{"compound": "BeGeAs2", "space_group": "I-42d", "system": "Be 1s core level", "method": "HSE06 hybrid DFT", "BE relative to the VBM [eV]": 111.49}
{"compound": "orthorhombic Tm(OH)₂Cl", "space_group": "Pnma", "method": "r²SCAN+rVV10", "remark": "without LO-TO splitting", "ω_max(Γ) [cm^-1]": 3707}
{"compound": "trigonal BaAgRhF₆", "space_group": "P312", "method": "r2SCAN meta-GGA", "remark": "signs depend on the cell's orientation", "NLO coefficient d22 [pm/V]": 1.50}
{"compound": "tetragonal Zn₂SnGeAs₄", "space_group": "I4̄", "system": "at 300 K", "method": "r2SCAN meta-GGA", "ω at 50% κph accumulation (100 nm grains) [cm^-1]": 62, "ω at 90% κph accumulation (100 nm grains) [cm^-1]": 134}
{"compound": "orthorhombic Ba₄MnGa₂S₆F₄", "space_group": "Cmce", "method": "r2SCAN meta-GGA", "max. phonon frequency [cm^-1]": 407, "highest long-wavelength LO phonon frequency ωLO [cm^-1]": 405, "centroid of the phonon DOS [cm^-1]": 184, "Debye temp. (from avg. phonon frequency) [K]": 352, "largest phonon DOS gap [cm^-1]": 0, "ZPE [meV/atom]": 34.2}
{"compound": "monoclinic NiN₂Se₂", "space_group": "C2/m", "system": "n-type conduction", "method": "r²SCAN+SOC", "remark": "The undoped crystal's own electrons and holes change the coefficient by 10 μV/K or more up to 10²⁰ per cm³ at 300 K, up to 10²¹ at 600 K and up to 10²¹ at 900 K, and the second set's often at heavier doping and lower temperature too. Those values hang on the gap, and on giving electrons and holes the same relaxation time. r2SCAN usually makes a gap too narrow. HSE06 gives these bands a gap of 0.30 eV", "max. power factor/τ (T = 300 K) [×10¹⁰ W/(m K² s)]": 45, "max. power factor/τ (T = 600 K) [×10¹⁰ W/(m K² s)]": 92, "max. power factor/τ (T = 900 K) [×10¹⁰ W/(m K² s)]": 100}
{"compound": "β-GaS", "space_group": "P63/mmc", "system": "at 300 K", "method": "r²SCAN+rVV10", "intragranular κ_lat along the a axis (grain size 100 nm) [W m-1 K-1]": 18, "lattice thermal conductivity along the b axis within a single 100 nm grain [W m-1 K-1]": 18, "single-grain lattice thermal conductivity κl (c axis, 100 nm grain) [W m-1 K-1]": 1.1}
{"compound": "Ca2Zr3O8", "space_group": "C2/m", "system": "holes", "method": "HSE06+SOC", "Seebeck coefficient at 900 K and a carrier concentration of 1e+18 cm⁻³ [μV/K]": 836, "Seebeck coefficient at 900 K and a carrier concentration of 1e+19 cm⁻³ [μV/K]": 637, "Seebeck coefficient at 900 K and a carrier concentration of 1e+20 cm⁻³ [μV/K]": 439, "Seebeck coefficient at 900 K and a carrier concentration of 1e+21 cm⁻³ [μV/K]": 240}
{"compound": "triclinic Ge₇Si₂₅", "space_group": "P1", "system": "n-type conduction", "method": "r²SCAN+SOC", "remark": "The undoped crystal's own electrons and holes change the coefficient by 10 μV/K or more up to 10¹⁸ per cm³ at 600 K and up to 10¹⁹ at 900 K, and the second set's often at heavier doping and lower temperature too. Those values hang on the gap, and on giving electrons and holes the same relaxation time. r2SCAN usually makes a gap too narrow. HSE06 gives these bands a gap of 1.03 eV", "max. power factor/τ (T = 300 K) [×10¹⁰ W/(m K² s)]": 14, "max. power factor/τ (T = 600 K) [×10¹⁰ W/(m K² s)]": 33, "max. power factor/τ (T = 900 K) [×10¹⁰ W/(m K² s)]": 55}
{"compound": "tetragonal Sc₃MgRu₂", "space_group": "P4/mmm", "method": "r2SCAN meta-GGA", "max. phonon frequency [cm^-1]": 315, "centroid of the phonon DOS [cm^-1]": 184, "Debye temp. (from avg. phonon frequency) [K]": 353, "largest phonon DOS gap [cm^-1]": 0, "ZPE [meV/atom]": 34.2, "cv at 298 K [J/g·K]": 0.386}
{"compound": "monoclinic YSbSe₃", "space_group": "P2₁/m", "system": "at 600 K", "method": "r²SCAN+rVV10", "median speed of heat-carrying phonons along the highest-κ direction [km/s]": 1.5, "median relaxation time of heat-carrying phonons along the highest-κ direction [ps]": 8.0}
{"compound": "triclinic CrO(SeO₄)", "space_group": "P1̄", "method": "r2SCAN meta-GGA", "mean force-constant self-term for Cr [N/m]": 375, "mean force-constant self-term for Se [N/m]": 866, "mean force-constant self-term for O [N/m]": 254}
{"compound": "Zr2Pt2AlSb", "space_group": "I-42d", "system": "holes", "method": "HSE06+SOC", "Seebeck coefficient at 300 K and a carrier concentration of 1e+18 cm⁻³ [μV/K]": 609, "Seebeck coefficient at 300 K and a carrier concentration of 1e+19 cm⁻³ [μV/K]": 411, "Seebeck coefficient at 300 K and a carrier concentration of 1e+20 cm⁻³ [μV/K]": 219, "Seebeck coefficient at 300 K and a carrier concentration of 1e+21 cm⁻³ [μV/K]": 66}
{"compound": "LiZnPO4·H2O", "space_group": "Pna21", "system": "electrons", "method": "r²SCAN+SOC", "max. power factor/τ (T = 300 K) [×10¹⁰ W/(m K² s)]": 3.0, "max. power factor/τ (T = 600 K) [×10¹⁰ W/(m K² s)]": 8.4, "max. power factor/τ (T = 900 K) [×10¹⁰ W/(m K² s)]": 16}
{"compound": "monoclinic Sm₄N₂S₃", "space_group": "C2/m", "system": "at 600 K", "method": "r2SCAN meta-GGA", "intragranular κ_lat along the a axis (grain size 100 nm) [W m-1 K-1]": 1.6, "lattice thermal conductivity along the b axis within a single 100 nm grain [W m-1 K-1]": 4.0, "single-grain lattice thermal conductivity κl (c axis, 100 nm grain) [W m-1 K-1]": 1.9}
{"compound": "rhombohedral Sr₃BiO₆", "space_group": "R3̄", "method": "r2SCAN meta-GGA", "Sr RMS displacement per axis at 298 K [angstrom]": 0.093, "Bi RMS displacement per axis at 298 K [angstrom]": 0.080, "O RMS displacement per axis at 298 K [angstrom]": 0.104}
{"compound": "MgCdS2", "space_group": "R-3m", "system": "at 300 K", "method": "r2SCAN meta-GGA", "ω at 50% κph accumulation (100 nm grains) [cm^-1]": 106, "ω at 90% κph accumulation (100 nm grains) [cm^-1]": 228}
{"compound": "tetragonal MnInAlSe₄", "space_group": "I4̄", "method": "r²SCAN+rVV10", "max. phonon frequency [cm^-1]": 381, "highest long-wavelength LO phonon frequency ωLO [cm^-1]": 381, "centroid of the phonon DOS [cm^-1]": 168, "Debye temp. (from avg. phonon frequency) [K]": 322, "largest phonon DOS gap [cm^-1]": 68, "ZPE [meV/atom]": 31.2}
{"compound": "monoclinic TlHP₂O₇", "space_group": "P2₁/c", "system": "holes", "method": "r²SCAN+SOC", "remark": "The holes are so heavy that they may hop rather than move in bands, which the calculation assumes", "Seebeck coefficient at 300 K and a carrier concentration of 1e+18 cm⁻³ [μV/K]": 771, "Seebeck coefficient at 300 K and a carrier concentration of 1e+19 cm⁻³ [μV/K]": 573, "Seebeck coefficient at 300 K and a carrier concentration of 1e+20 cm⁻³ [μV/K]": 374, "Seebeck coefficient at 300 K and a carrier concentration of 1e+21 cm⁻³ [μV/K]": 172}
{"compound": "Sr2Bi3", "space_group": "Pnna", "method": "r²SCAN+SOC", "remark": "The undoped crystal's own electrons and holes change the coefficient by 10 μV/K or more up to 10²¹ per cm³ at 300 K, up to 10²¹ at 600 K and up to 10²¹ at 900 K, and the second set's often at heavier doping and lower temperature too. Those values, of which some even have their sign reversed, hang on the overlap, and on giving electrons and holes the same relaxation time. r2SCAN can close a real gap. HSE06 gives these bands no gap", "intrinsic thermopower at 300 K [μV/K]": -8, "intrinsic thermopower at 600 K [μV/K]": -14, "intrinsic thermopower at 900 K [μV/K]": -18}
{"compound": "Nd2O2(O2)", "space_group": "C2/m", "system": "at 600 K", "method": "r2SCAN meta-GGA", "phononic part of the thermal conductivity [W m-1 K-1]": 5.3, "isotope-pure lattice thermal conductivity (LTC) [W m-1 K-1]": 5.4, "lattice thermal conductivity at a crystallite size of 100 nm [W m-1 K-1]": 4.0, "lattice thermal diffusivity [mm²/s]": 2.0, "constant-volume volumetric heat capacity ρc_v [MJ/(m³ K)]": 2.68, "heat-capacity-weighted anharmonic linewidth-to-frequency ratio in percent": 4.4}
{"compound": "YPdAuSi2", "space_group": "I-4m2", "method": "r2SCAN meta-GGA", "electron-phonon coupling parameter λep": 0.34, "share of the total EPC constant due to the three lowest-frequency phonon branches [%]": 25, "superconducting transition temperature [K]": 0.00, "superconducting Tc from anisotropic theory [K]": 0.00, "γ (with electron-phonon mass enhancement) [mJ/(K² mol of formula units)]": 4.7, "N(EF) for both spins [per eV per atom]": 0.30}
{"compound": "orthorhombic Ba₅In₄Te₄S₇", "space_group": "Imm2", "method": "r²SCAN+rVV10", "Ba-projected ⟨ωph⟩ [cm^-1]": 82, "In-projected ⟨ωph⟩ [cm^-1]": 124, "Te-projected ⟨ωph⟩ [cm^-1]": 94, "S-projected ⟨ωph⟩ [cm^-1]": 211}
{"compound": "monoclinic Na₂Cu(NO₃)₄", "space_group": "P2₁/c", "method": "r2SCAN meta-GGA", "calculated minimum direct band gap [eV]": 2.11}
{"compound": "β-silver aluminum oxide", "method": "r2SCAN meta-GGA", "most intense Raman peak [cm^-1]": 130, "integrated intensity of the strongest Raman line as a percentage of the total": 21, "differential Raman cross section per unit volume of the strongest line [×10⁻⁹ per cm per sr]": 19, "Raman scattering efficiency dS/dΩ summed over all modes [×10⁻⁹ per cm per sr]": 92, "average electronic dielectric constant": 3.85}
{"compound": "monoclinic Ca₂SnMoO₆", "space_group": "P2₁/c", "method": "r2SCAN meta-GGA", "u_rms(Ca) along a at 298 K [angstrom]": 0.081, "rms displacement of Ca along the b axis at 298 K [angstrom]": 0.077, "rms displacement of Ca along c at 298 K [angstrom]": 0.086, "u_rms(Sn) along a at 298 K [angstrom]": 0.056, "rms displacement of Sn along the b axis at 298 K [angstrom]": 0.055, "rms displacement of Sn along c at 298 K [angstrom]": 0.056}
{"compound": "Sr3Ga3NbSi2O14", "space_group": "P321", "method": "r2SCAN meta-GGA", "refractive index for light polarized perpendicular to the c axis": 1.792, "nc": 1.866}
{"compound": "tetragonal Cd₄TeSeS₂", "space_group": "I4̄2m", "method": "HSE06 hybrid DFT", "ε∞": 5.94, "index of refraction": 2.44, "optical birefringence": 0.006, "electronic zero-frequency reflectivity R(0)": 0.175, "electronic dipole polarizability [Å³ per formula unit]": 33.3}
{"compound": "orthorhombic Ba₂VN₃", "space_group": "Cmce", "system": "at 300 K", "method": "r2SCAN meta-GGA", "phononic part of the thermal conductivity for heat flow along the crystallographic a axis [W m-1 K-1]": 3.0, "b-direction phonon thermal conductivity kph [W m-1 K-1]": 1.4, "phonon thermal conductivity parallel to c [W m-1 K-1]": 1.8}
{"compound": "orthorhombic phosphorus(V) oxide (P₂O₅)", "space_group": "Fdd2", "system": "holes", "method": "r²SCAN+SOC", "remark": "The holes are so heavy that they may hop rather than move in bands, which the calculation assumes", "Seebeck coefficient at 600 K and a carrier concentration of 1e+18 cm⁻³ [μV/K]": 864, "Seebeck coefficient at 600 K and a carrier concentration of 1e+19 cm⁻³ [μV/K]": 665, "Seebeck coefficient at 600 K and a carrier concentration of 1e+20 cm⁻³ [μV/K]": 467, "Seebeck coefficient at 600 K and a carrier concentration of 1e+21 cm⁻³ [μV/K]": 272}
{"compound": "MgRhF6", "space_group": "P312", "method": "r²SCAN and HSE06", "frequency of the highest polar LO mode [cm^-1]": 684}
{"compound": "tetragonal MgZn₃S₄", "space_group": "I4̄2m", "method": "r2SCAN meta-GGA", "cell volume per atom [Å3/atom]": 20.3}